Calculated properties

r2SCAN gives Tc3N in P-6m2 a formation enthalpy of -0.21 eV/atom. r2SCAN predicts that CoZrO4 in P2/c has a formation enthalpy of -2.30 eV/atom. r2SCAN gives Ti2TaGa2C2 in R-3m a formation enthalpy of -0.68 eV/atom. r2SCAN gives Mg6ScHf5N12 in F222 a formation enthalpy of -1.63 eV/atom.